DFT results

According to DFT (r2SCAN), B2 Co2 Y1 in I4/mmm has a total magnetic moment per atom of 0.00 Bohr magnetons per atom.
At the r2SCAN+D4 level, B1 Se1 in R3m shows a total magnetic moment per atom of 0.00 Bohr magnetons per atom.
According to r2SCAN+rVV10, Cs3 Se4 Ta1 in Pnma has a total magnetic moment per atom of 0.00 Bohr magnetons per atom.
At the rev-vdW-DF2 level, I1 O2 Pb1 Sb1 in I4mm shows a total magnetic moment per atom of 0.00 Bohr magnetons per atom.
At the DFT-PBEsol level, Ba1 O5 Sr2 Ti1 in P4/mmm shows a total magnetic moment per atom of 0.00 Bohr magnetons per atom.
According to DFT (r2SCAN), Rh3 Si2 Sn1 in Cmcm has a total magnetic moment per atom of 0.00 Bohr magnetons per atom.
According to r2SCAN+rVV10, Cr1 O5 Ti1 in P4/n has a total magnetic moment per atom of 0.00 Bohr magnetons per atom.
According to r2SCAN+rVV10, Be1 K4 P2 in R-3m has a total magnetic moment per atom of 0.00 Bohr magnetons per atom.
At the DFT (r2SCAN) level, half-Heusler TaPtGa shows a total magnetic moment per atom of 0.00 Bohr magnetons per atom.
According to r2SCAN+rVV10, Ge1 Se1 in P6_3mc has a total magnetic moment per atom of 0.00 Bohr magnetons per atom.
According to DFT-PBE, Ba1 Si1 Zn1 in P6_3/mmc has a total magnetic moment per atom of 0.00 Bohr magnetons per atom.
At the DFT (r2SCAN) level, Ni3Zn2Ge2 in R-3m shows a total magnetic moment per atom of 0.00 Bohr magnetons per atom.
According to DFT (r2SCAN), Bi1 Co2 Pb1 Zr2 in P-4m2 has a total magnetic moment per atom of 0.00 Bohr magnetons per atom.
At the hybrid DFT (HSE06) level, Ba2Mg4Bi3Sb in P3m1 shows a total magnetic moment per atom of 0.00 Bohr magnetons per atom.
According to r2SCAN+rVV10, MgH2F4 in Fdd2 has a total magnetic moment per atom of 0.00 Bohr magnetons per atom.
According to r2SCAN+rVV10, Ge1 Hf1 N2 in R3m has a total magnetic moment per atom of 0.00 Bohr magnetons per atom.
At the r2SCAN+rVV10 level, Be5 Pt1 in F-43m shows a total magnetic moment per atom of 0.00 Bohr magnetons per atom.
According to DFT (r2SCAN), rock salt ZrS has a total magnetic moment per atom of 0.00 Bohr magnetons per atom.
According to DFT-PBE, BaRh2P2 in I4/mmm has a total magnetic moment per atom of 0.00 Bohr magnetons per atom.
According to DFT (r2SCAN), LiAlO2 in I-42d has a total magnetic moment per atom of 0.00 Bohr magnetons per atom.
At the r2SCAN+rVV10 level, In2 O3 in P-3m1 shows a total magnetic moment per atom of 0.00 Bohr magnetons per atom.
According to DFT (r2SCAN), Hf2N2Te in P-3m1 has a total magnetic moment per atom of 0.00 Bohr magnetons per atom.
According to DFT-PBEsol, Ge1 Te1 Zr1 in P4/nmm has a total magnetic moment per atom of 0.00 Bohr magnetons per atom.
At the r2SCAN+rVV10 level, Au3 Na2 Zr4 in I4/mmm shows a total magnetic moment per atom of 0.00 Bohr magnetons per atom.